DFT results

rhombohedral MoS2, 2D sheet, 3-layer slab by rev-vdW-DF2 (remark: doubtful) → conduction-band effective mass 0.76 m_e
InGa2AlO6 (R3) by PW91 → conduction-band effective mass 0.23 m_e
ordered Zn0.25Cd0.75Se (#121) by PBE+D3(BJ) → conduction-band effective mass 0.14 m_e
PbZnO2 (P4mm), sheet, 2 layers by r2SCAN → conduction-band effective mass 0.39 m_e
Ca3MgTe8 (R-3) by PBEsol (remark: doubtful) → conduction-band effective mass 0.59 m_e
Al2B2PN3 (#156) by PBE → conduction-band effective mass 0.61 m_e
ordered InBr0.25Cl0.75 (#8) by revTPSS → conduction-band effective mass 0.27 m_e
minium (Pb3O4) by PBE → conduction-band effective mass 0.34 m_e
ScGaAl2P4 (#6) by PBEsol → conduction-band effective mass 0.36 m_e
Al4P3N (#215) by PBEsol → conduction-band effective mass 0.22 m_e
ScSbSe2Te (R3m) by r2SCAN → conduction-band effective mass 0.78 m_e
rock-salt PbTe (#225) by PBEsol → conduction-band effective mass 0.12 m_e [measured: electron mass = 0.21 m_e (halite, density-of-states)]
ordered InTe0.25Se0.25S0.5 (#6), 2D sheet, layer number N = 1 by r2SCAN+D3(BJ) → conduction-band effective mass 0.23 m_e
YScInN3 (#107) by r2SCAN (remark: doubtful) → conduction-band effective mass 0.34 m_e
WS2 (P63/mmc), sheet, 1 layer by rev-vdW-DF2 → conduction-band effective mass 0.31 m_e
ordered KBr0.25Cl0.75 (#229) by revPBE → conduction-band effective mass 0.39 m_e